Calculated properties

When C2H6Cl4STe [No. 14] is calculated with HSE06, the calculated bandgap energy is 3.23 eV. When La2 Pd4 Sn3 [No. 64] is calculated with r2SCAN, the product of resistivity and electron mean free path along the least favourable axis is 37.3 ×10⁻¹⁶ Ω m². When the 119Sn Mössbauer spectrum of Ta2RhIrSn2 [Pm] is calculated with r2SCAN, the mean isomer shift δ with respect to CaSnO3 or SnO2 is 1.35 mm/s. When F6 Sn1 Zr1 [No. 67] is calculated with HSE06, the calculated direct gap E_g^dir is 5.34 eV, the calculated SOC-corrected band gap is 5.29 eV and the calculated lowest direct energy gap with spin–orbit effects is 5.29 eV. We ran r2SCAN on Ni3 Sb1 [No. 221] and found that its N_3d(E_F) of Ni in states/(eV·Ni atom) is 0.88, its N_5s(E_F) of Sb in states/(eV·Sb atom) is 0.025 and its N_5p(E_F) of Sb in states/(eV·Sb atom) is 0.51. We ran r2SCAN on Fe6AlGe [P4/mmm] and found that its atomic volume is 12.1 Å3/atom. We ran r2SCAN on Ca5 Pd4 Rh1 [No. 123] and found that its absorption cross section per unit volume of a small sphere in water from 400 to 700 nm is 38 μm²/μm³ and its absorption cross section per unit volume of a small sphere in water from 700 to 1350 nm is 4.4 μm²/μm³. When I6 In2 Rb1 Tb1 [No. 146] is calculated with r²SCAN+rVV10 shifted to the HSE06 gap (remark: 4f levels left out), the threshold energy for direct absorption of 1 per micrometer is 3.20 eV, the calculated onset energy in excess of the band gap E_g is 0.10 eV, the threshold energy for direct absorption of 10 per micrometer is 3.42 eV, the direct contribution to the absorption coefficient at 589 nm is 0.00 per μm and the ideal solar cell efficiency for a 0.5 μm thick absorber with direct absorption only is 2.7 %. When Cr1 Li4 S8 Ti3 [No. 8] is calculated with r2SCAN, the b-axis hole mass m_h,b is 1.2 m0 and the effective mass of holes in the c direction is 1.9 m0. When Mg4TiN4 [P-1] is calculated with r2SCAN, the V_zz at the Ti nucleus is -5.54 ×10²¹ V/m², the (V_xx − V_yy)/V_zz at the Ti site is 0.31, the absolute value of the nuclear quadrupole coupling constant of titanium is 33.1 MHz and the highest nuclear quadrupole resonance frequency of titanium is 7.02 MHz. When LaPd2Ag [Pmmn] is calculated with r2SCAN, the N(E_F) is 0.42 per eV per atom. When Ag2W2O7 [P-1] is calculated with r2SCAN, the VB1–VB2 splitting is 0.15 eV. When In1 Pd2 Sc2 [No. 71] is calculated with r2SCAN, the imaginary dielectric function ε_2 (interband only) at 3 eV is 12 and the imaginary dielectric function ε_2 (interband only) at 5 eV is 8.5. We ran r²SCAN+rVV10 on In3Te [P4/mmm] and found that its reflectance trough wavelength is 470 nm and its reflectivity at the dip wavelength is 69 %. We ran r2SCAN on Cu1 Ga2 Pd1 Y1 [No. 119] and found that its L* (CIELAB colour) is 82, its CIELAB red-green coordinate a* is 3, its CIELAB yellow-blue coordinate b* is 28 and its chroma (C*_ab) is 28. We ran r²SCAN+U shifted to the HSE06 gap on Bi2 Co1 O6 Ti1 [No. 14] and found that its RI (λ = 589 nm, ⊥ ab plane) is 2.66, its refractive index at 589 nm for light polarized along b is 2.66 and its refractive index along the a axis at 589 nm is 2.70. We ran r2SCAN on Ca1 Mg4 Rh1 [No. 51] and found that its enthalpy of formation is -0.27 eV atom⁻¹. We ran r²SCAN+rVV10 on Ca2 Cu1 I2 O2 [No. 139] and found that its conduction-band effective mass is 1.30 m0. When Hg3ZrS2Cl6 [P-3m1] is calculated with r²SCAN+rVV10, the E above hull is 12 meV/atom, the E_coh is 3.10 eV atom⁻¹, the mass per unit volume is 4.85 g cm⁻³ and the ΔH_f (incl. SOC) is -1.248 eV atom⁻¹. Measurements on Hg3ZrS2Cl6 (monoclinic) find a density of 5.13 g/cm³ (X-ray density). We ran r2SCAN on Nb2 Si2 Ti1 [No. 127] and found that its N(E_F) is 0.24 per eV per atom. We ran r²SCAN+rVV10 on Ba1 Bi2 Pd1 [No. 65] and found that its enthalpy of formation is -0.71 eV atom⁻¹. We ran r2SCAN on O6 Tl1 Y3 [No. 148] and found that its conduction-band effective mass is 0.59 m0. We ran r2SCAN on NiPd4Al [Cmmm] and found that its 3d-projected electron count per Ni site in the occupied bands is 8.7, its DOS-weighted average of E − E_F over occupied Ni 3d states is -1.94 eV, its 4d-projected electron count per Pd site in the occupied bands is 9.4, its DOS-weighted average of E − E_F over occupied Pd 4d states is -3.03 eV, its 3p-projected electron count per Al site in the occupied bands is 2.1 and its DOS-weighted average of E − E_F over occupied Al 3p states is -4.22 eV. When F6 In1 Ti1 [No. 2] is calculated with HSE06, the calculated direct gap E_g^dir is 3.09 eV.